First-principles data

Task: estimate the PBEsol on HSE06 geometries result for the Si<sub>Al</sub>-Cl<sub>O</sub> complex in alpha-Al<sub>2</sub>O<sub>3</sub> (R-3c) (charge -1, spin 1/2, about C1 symmetry, nucleus: Al with 5 O at 1.80 to 1.99 Å and 1 Cl at 2.13 Å, 4.49 Å from the atom with the most spin).
Answer: quadrupole coupling eQVzz/h of ²⁷Al -4.76 MHz and net spin on the atom (in its Voronoi cell) 0.011 electrons

Q: What does PBEsol on HSE06 geometries give for the V<sub>N</sub>-Hf<sub>Al</sub> complex in AlN (charge +1, spin 1/2, about Cs symmetry, nucleus: Al with 4 N at 1.87 to 1.90 Å, 5.34 Å from the atom with the most spin, mean of 2 alike)?
A: The quadrupole coupling eQVzz/h of ²⁷Al is 1.77 MHz and the net spin on the atom (in its Voronoi cell) is 0.007 electrons.